When Cu on Ga's site with added H near the interface of amorphous Al2O3 on amorphous InGaZnO4 (1.9 Å into the amorphous InGaZnO4 from interface 1) is calculated with TASK (remark: one site in one model; shallow levels aren't counted), the energetically favored charge state with the Fermi level at the top of the valence band of amorphous InGaZnO4 is 0.00 e and the equilibrium defect charge in the n-type limit, E_F = E_C of amorphous InGaZnO4 is -1 e.

We ran HISS on Al_Ga+F near the a-SiO2/a-InGaZnO4 interface (model 2) (z = 2.3 Å into amorphous InGaZnO4, with z = 0 at interface 1) (remark: one site in one model; shallow levels aren't counted; the passivant doesn't stay bonded at the defect; includes a wider rearrangement of the stack; its depth differs with its charge) and found that its energetically favored charge state with the Fermi level at the top of the valence band of amorphous InGaZnO4 is 2 e and its equilibrium defect charge in the n-type limit, E_F = E_C of amorphous InGaZnO4 is -1 e.